First-principles data

gas-phase dissociation Se(NHMe)(NEtMe)⁺ → Se(NHMe)⁺ + NEtMe | ωB97M-V//ωB97X-D3(BJ) (remark: not checked against measurements; the ion is at best metastable) | dissociation energy (T = 0 K) 2.68 eV
gas-phase dissociation ScCp2Br⁻ → ScCp2⁻ + Br | ωB97M-V//ωB97X-D3(BJ) (remark: not checked against measurements; a ground state's spin is unsure) | dissociation energy (T = 0 K) 5.22 eV
the gas-phase dissociation Co(CO)(NO)(PMe3)⁺ → Co(NO)(PMe3)⁺ + CO | ωB97M-V//ωB97X-D3(BJ) (remark: not checked against measurements; spin-contaminated; a ground state's spin is unsure) | dissociation energy (T = 0 K) 0.85 eV
gas-phase dissociation Co(vtms)(CO)2(NO)⁻ → Co(vtms)(CO)2⁻ + NO, vtms: vinyltrimethylsilane | ωB97M-V//ωB97X-D3(BJ) (remark: not checked against measurements; the double hybrid and the other functionals disagree; spin-contaminated) | dissociation energy (T = 0 K) 0.86 eV
gas-phase dissociation Se(OiPr)2⁻ → Se(OiPr) + OiPr⁻ | ωB97M-V//ωB97X-D3(BJ) (remark: not checked against measurements) | dissociation energy (T = 0 K) 1.52 eV
gas-phase dissociation Ti(OMe)3(OSiMe3)⁻ → Ti(OMe)2(OSiMe3)⁻ + OCH3 | ωB97M-V//ωB97X-D3(BJ) (remark: not checked against measurements) | dissociation energy (T = 0 K) 4.23 eV
gas-phase dissociation NbCl4(OtBu)⁺ → NbCl3(OtBu) + Cl⁺ | ωB97M-V//ωB97X-D3(BJ) (remark: not checked against measurements; the ion is at best metastable) | dissociation energy (T = 0 K) 6.61 eV
the gas-phase dissociation Cr(CO)5(NH3)⁺ → Cr(CO)4(NH3) + CO⁺ | ωB97M-V//ωB97X-D3(BJ) (remark: not checked against measurements; far from the other functionals; the double hybrid and the other functionals disagree) | dissociation energy (T = 0 K) 8.81 eV
gas-phase dissociation VH(vinyl)3⁺ (rearranged) → V(vinyl)3⁺ (rearranged) + H | ωB97M-V//ωB97X-D3(BJ) (remark: not checked against measurements) | dissociation energy (T = 0 K) 4.38 eV
the gas-phase dissociation MoCl4(thf)2⁺ → MoCl3(thf)2 + Cl⁺, thf: tetrahydrofuran | ωB97M-V//ωB97X-D3(BJ) (remark: not checked against measurements; far from the other functionals) | dissociation energy (T = 0 K) 8.18 eV
gas-phase dissociation FeCpEt(CO)2⁺ → FeEt(CO)2 + Cp⁺ | ωB97M-V//ωB97X-D3(BJ) (remark: not checked against measurements) | dissociation energy (T = 0 K) 4.39 eV
gas-phase dissociation FeCpMe(CO)2⁺ → FeCpMe(CO)⁺ + CO | ωB97M-V//ωB97X-D3(BJ) (remark: not checked against measurements; a ground state's spin is unsure) | dissociation energy (T = 0 K) 1.03 eV
gas-phase dissociation Hf(OMe)4(SMe2)⁻ (in loosely held pieces) → Hf(OMe)3(SMe2)⁻ (as loosely held pieces) + OCH3 | ωB97M-V//ωB97X-D3(BJ) (remark: not checked against measurements) | dissociation energy (T = 0 K) 4.92 eV
the gas-phase dissociation CrO2Et2⁺ (rearranged) → Cr(O)Et2⁺ (rearranged) + O | ωB97M-V//ωB97X-D3(BJ) (remark: not checked against measurements; unsure, as CCSD(T) disagrees; the double hybrid and the other functionals disagree) | dissociation energy (T = 0 K) 4.49 eV
gas-phase dissociation AsMe2(NHtBu)⁺ → AsMe2⁺ + NHtBu | ωB97M-V//ωB97X-D3(BJ) (remark: not checked against measurements) | dissociation energy (T = 0 K) 3.04 eV
gas-phase dissociation TiCp(NMe2)⁺ (rearranged) → TiCp + NMe2⁺ (rearranged) | ωB97M-V//ωB97X-D3(BJ) (remark: not checked against measurements; a ground state's spin is unsure) | dissociation energy (T = 0 K) 3.81 eV
the gas-phase dissociation Co(CO)2(NO)(NMe3)⁻ (in loosely held pieces) → Co(CO)2(NO)⁻ + NMe3 | ωB97M-V//ωB97X-D3(BJ) (remark: not checked against measurements; spin-contaminated) | dissociation energy (T = 0 K) 0.04 eV
gas-phase dissociation Fe(cod)⁺ → Fe⁺ + cod, cod: 1,5-cyclooctadiene | ωB97M-V//ωB97X-D3(BJ) (remark: not checked against measurements; a ground state's spin is unsure) | dissociation energy (T = 0 K) 3.59 eV
the gas-phase dissociation Sn(NMe2)3⁺ → Sn(NMe2)2 + NMe2⁺ (rearranged) | ωB97M-V//ωB97X-D3(BJ) (remark: not checked against measurements) | dissociation energy (T = 0 K) 0.26 eV
gas-phase dissociation Pd(OH)(hfac)⁺ → Pd(hfac) + OH⁺, hfac: hexafluoroacetylacetonato | ωB97M-V//ωB97X-D3(BJ) (remark: not checked against measurements) | dissociation energy (T = 0 K) 5.90 eV
gas-phase dissociation RuH(iPr-amd)(CO)2⁻ → RuH(iPr-amd)(CO)⁻ + CO, iPr-amd: N,N'-diisopropylacetamidinato | ωB97M-V//ωB97X-D3(BJ) (remark: not checked against measurements) | dissociation energy (T = 0 K) 1.42 eV
the gas-phase dissociation SiCl2(PMe3)⁻ (in loosely held pieces) → SiCl(PMe3) + Cl⁻ | ωB97M-V//ωB97X-D3(BJ) (remark: not checked against measurements) | dissociation energy (T = 0 K) 1.11 eV
gas-phase dissociation La(OEt)3⁺ → La(OEt)2⁺ + OEt | ωB97M-V//ωB97X-D3(BJ) (remark: not checked against measurements; a structure keeps a stray imaginary mode) | dissociation energy (T = 0 K) 1.23 eV
the gas-phase dissociation RhCp(CO)(thf)⁺ → RhCp(CO)⁺ + THF, thf: tetrahydrofuran | ωB97M-V//ωB97X-D3(BJ) (remark: not checked against measurements) | dissociation energy (T = 0 K) 1.79 eV